## K2TlInTe4 (I-4)
hybrid DFT (HSE06) results
calculated electronic band gap: 1.58 eV

## LiSrNbS4 (I-4)
DFT (r2SCAN) results
calculated electronic band gap: 1.77 eV

## IrVO4 (Cmcm)
hybrid DFT (HSE06) results
calculated electronic band gap: 1.74 eV

## Sr2LuTaO6 (R-3)
G0W0 with spin-orbit coupling results
calculated electronic band gap: 5.48 eV